Calculated properties

non-crystalline B$_{12}$Fe$_{77}$Zr$_{11}$; r2SCAN meta-GGA (remark: a learned potential made the glass); mass density (ρ): 7.33 g/cm3